Q: What does HSE06 ΔSCF on r²SCAN+rVV10 geometries give for a Br atom (bonded to 2 Zn of the surface) of reacted HBr (split into Br (on Zn) and H (on O)) on bare amorphous InGaZnO4 (coverage 0.86 per nm²) (remark: not checked against measurements; one small patch, and a learned potential made the glass; other products may be lower)?
A: The Br 3d5/2 binding energy minus that of Br bonded to H in gaseous HBr is -2.40 eV.

Task: estimate the r2SCAN result for an O atom (bonded to 1 In and 3 Zn; 3.01 Å from the defect) at an O vacancy (charge +2; the missing O was bonded to 3 In and 1 Zn; nearest metals Zn at 2.1 Å, In at 2.4 Å, In at 2.6 Å, In at 2.7 Å and Zn at 2.8 Å) in non-crystalline In-Zn oxide of metal composition In:Zn = 1:1 (remark: not checked against measurements; a learned potential made the glass; without the cell's charged background, about 0.2 eV higher per unit of positive charge; with the core hole its sign may differ).
Answer: O 1s binding energy shift without final-state effects, relative to the O average in the defect-free film 0.42 eV and O 1s BE shift (initial state only, same atom, defective minus pristine) 0.18 eV

Task: estimate the harmonic transition-state theory on optB88-vdW//rev-vdW-DF2 result for the elementary step Rh(PF3)4* → Rh(PF3)3* + PF3* on RhAl(110) with mixed Al/Rh termination (remark: the same calculation in rev-vdW-DF2 missed its lab check on barriers; the saddle has no imaginary mode on a rigid slab).
Answer: log10 of the forward rate constant in s⁻¹ at 200 °C 11.6, log10 of the forward rate constant in s⁻¹ at 300 °C 11.7, log10 of the forward rate constant in s⁻¹ at 400 °C 11.7 and log₁₀(k_−1/s⁻¹), reverse step, per site with θ = 1 for each reacting adsorbate, T = 300 °C -5.1

Task: estimate the RPBE result for the jump of one matrix copper atom into an adjacent vacant copper site in Cu2Al3 [#164] (jump distance 4.1 Å, fractional displacement (1, 1, 0)) (remark: not checked against measurements; the jump passes through an intermediate minimum).
Answer: migration barrier 1.55 eV

Q: What does rev-vdW-DF2//r²SCAN+rVV10 give for an inhibitor layer of 1,3-dimethylimidazol-2-ylidene (bound by IMe → C5H7N2* + ½ H2) on clean (110) facet of Mo (1.54 nm² surface unit cell) (remark: r2SCAN+rVV10 missed its lab check on layers' densities and losses)?
A: The reaction energy per added molecule from 0 to 0.7 per nm² is -3.12 eV, the reaction energy per added molecule from 0.7 to 1.3 per nm² is -2.86 eV, the reaction energy per added molecule from 1.3 to 2 per nm² is -2.42 eV, the reaction energy per added molecule from 2 to 2.6 per nm² is -1.83 eV and the reaction energy per added molecule from 2.6 to 3.3 per nm² is -0.55 eV.

Task: estimate the r²SCAN ΔSCF result for an O atom (neighbours Ga at 1.86 Å (which has 4 O), Zn at 2.12 Å (4 O), In at 2.16 Å (5 O), Zn at 2.18 Å (4 O); 2.54 Å from the defect) at an O vacancy (charge +2; the missing O was bonded to 1 In, 1 Ga and 2 Zn; nearest metals In at 2.3 Å, Zn at 2.4 Å, Zn at 2.5 Å, Ga at 3.1 Å and Zn at 3.2 Å) in amorphous In-Ga-Zn oxide (In:Ga:Zn = 4:1:1) (remark: not checked against measurements; a learned potential made the glass; includes a lasting rearrangement of the glass; without the cell's charged background, about 0.2 eV higher per unit of positive charge).
Answer: O 1s binding energy relative to the average for oxygen in the defect-free film 0.82 eV

Task: estimate the rev-vdW-DF2 result for adsorbed layer of N atoms on Cu(111) (0.9 nm² surface supercell) (remark: the surface itself rearranges).
Answer: Φ at 4.4 adsorbates per nm² 5.12 eV, mean Bader charge per adsorbate at 4.4 per nm² -1.09 e, Φ at 6.7 adsorbates per nm² 5.21 eV and mean Bader charge per adsorbate at 6.7 per nm² -1.09 e

Task: estimate the r²SCAN+rVV10 result for a free-standing (100)-cut membrane of rutile-structured TiO2 (P42/mnm) comprising 3 cationic layers (before adsorption) (remark: not checked against measurements; the k-mesh can miss a band edge).
Answer: electron affinity measured from the bulk EC to the mean of the two surface vacuum levels 5.59 eV